Calculated properties

r2SCAN gives a neutral Pd vacancy defect (site 3 of 3) in Y2Pd4Ga3Ge (P-4m2) (supercell size: 30 atoms, reference: pure elements) a formation energy of 1.54 eV.